Computed values

r²SCAN+rVV10 gives UTl₂GeS₄ (space group P2/m) a mean Bader basin volume (Tl) of 29.4 Å³, a mean Bader basin volume (U) of 19.8 Å³, a mean Bader basin volume (Ge) of 17.2 Å³ and a mean Bader basin volume (S) of 26.7 Å³.
r²SCAN+rVV10 gives C₁₂H₂₂Co₅O₁₄ (space group P1̄) a mean Bader basin volume (Co) of 9.2 Å³, a mean Bader basin volume (H) of 5.9 Å³, a mean Bader basin volume (C) of 7.1 Å³ and a mean Bader basin volume (O) of 14.1 Å³.
r²SCAN+rVV10 gives C₄₄H₂₆ (space group P1̄) a mean Bader basin volume (C) of 10.5 Å³ and a mean Bader basin volume (H) of 6.8 Å³.
r2SCAN gives VCoNiZn (space group P4mm) a mean Bader basin volume (V) of 9.6 Å³, a mean Bader basin volume (Co) of 12.9 Å³, a mean Bader basin volume (Ni) of 13.1 Å³ and a mean Bader basin volume (Zn) of 11.8 Å³.
r2SCAN gives Co₃Zr₂Y (space group P4/mmm) a mean Bader basin volume (Y) of 15.6 Å³, a mean Bader basin volume (Zr) of 14.4 Å³ and a mean Bader basin volume (Co) of 20.0 Å³.
r2SCAN gives PdCo₅Ti₆ (space group Immm) a mean Bader basin volume (Ti) of 10.0 Å³, a mean Bader basin volume (Co) of 16.9 Å³ and a mean Bader basin volume (Pd) of 20.8 Å³.
r²SCAN+U predicts that FeMg₅O₆ (space group C2/m) has a mean Bader basin volume (Mg) of 4.5 Å³, a mean Bader basin volume (Fe) of 9.1 Å³ and a mean Bader basin volume (O) of 13.7 Å³.
r²SCAN+rVV10 predicts that LaSn2Sb2 (space group Cmcm) has a mean Bader basin volume (La) of 23.5 Å³, a mean Bader basin volume (Sn) of 28.6 Å³ and a mean Bader basin volume (Sb) of 33.6 Å³.
r2SCAN predicts that IrRhYGe₂ (space group I4̄m2) has a mean Bader basin volume (Y) of 15.3 Å³, a mean Bader basin volume (Rh) of 18.2 Å³, a mean Bader basin volume (Ir) of 21.3 Å³ and a mean Bader basin volume (Ge) of 16.2 Å³.
r²SCAN+rVV10 predicts that RhBa₆As₂Br₃ (space group C2/m) has a mean Bader basin volume (Ba) of 29.9 Å³, a mean Bader basin volume (Rh) of 39.0 Å³, a mean Bader basin volume (As) of 45.5 Å³ and a mean Bader basin volume (Br) of 43.6 Å³.
r²SCAN+rVV10 predicts that La2YBi2 (space group P4/mbm) has a mean Bader basin volume (La) of 26.6 Å³, a mean Bader basin volume (Y) of 28.4 Å³ and a mean Bader basin volume (Bi) of 41.9 Å³.
r2SCAN gives CsCuS₂O₈ (space group P1̄) a mean Bader basin volume (Cs) of 36.4 Å³, a mean Bader basin volume (Cu) of 9.7 Å³, a mean Bader basin volume (S) of 3.7 Å³ and a mean Bader basin volume (O) of 15.8 Å³.